Simulation summary

## clean wz-ZnO(10-10) surface, surface Zn atom (bonded to O, and to 2 N of the adsorbate; 1.5 Å above the adsorbate-free surface's top heavy atom) beside the adsorbed product of the step Hf(NMe2)3* → Hf(NMe2)2* + NMe2* (earlier: Hf(NMe2)4 dissociates at its bond to NMe2), areal coverage of 0.75 per square nanometer
PBEsol ΔSCF on r2SCAN+rVV10 geometries results
remark: its lab check passed, but had no case like this; its calibration, in a metal, may not carry over; the product may have lower forms
Zn 2p3/2 XPS binding energy referred to the vacuum level of the surface before adsorption and calibrated to a single measured peak: 1027.34 eV

## bare a-InGaZnO4, surface Zn atom (bonded to 3 O, and to F of the adsorbate; 1.6 Å below the adsorbate-free surface's top heavy atom) beside intact adsorbed BF3, areal coverage of 0.86 per square nanometer
PBEsol ΔSCF on r2SCAN+rVV10 geometries results
remark: its lab check passed, but had no case like this; one small patch, and a learned potential made the glass; its calibration, in a metal, may not carry over
Zn 2p3/2 XPS binding energy referred to the vacuum level of the surface before adsorption and calibrated to a single measured peak: 1027.50 eV